{"compound": "Cd2NbSbO7", "space_group": "Imma", "method": "harmonic phonons in HSE06 (as a correction to r²SCAN's)", "lowest HSE06 optical phonon frequency at Γ (negative if imaginary) [1/cm]": -77, "ω_max(Γ) (HSE06, no LO-TO splitting) [1/cm]": 909, "HSE06-calculated lowest vibrational frequency among modes that double the unit cell (negative for an unstable mode) [1/cm]": -63, "minimum phonon frequency ω_min from the HSE06 hybrid functional (negative if imaginary, otherwise 0) [1/cm]": -77, "upper limit of the phonon spectrum calculated with HSE06 [1/cm]": 922}
{"compound": "InAl3N4", "space_group": "Pmn21", "method": "harmonic phonons in HSE06 (as a correction to r²SCAN's)", "lowest HSE06 optical phonon frequency at Γ (negative if imaginary) [1/cm]": 128, "ω_max(Γ) (HSE06, no LO-TO splitting) [1/cm]": 774, "HSE06-calculated lowest vibrational frequency among modes that double the unit cell (negative for an unstable mode) [1/cm]": 98, "minimum phonon frequency ω_min from the HSE06 hybrid functional (negative if imaginary, otherwise 0) [1/cm]": 0, "upper limit of the phonon spectrum calculated with HSE06 [1/cm]": 863, "average vibrational frequency calculated with the HSE06 hybrid functional [1/cm]": 482}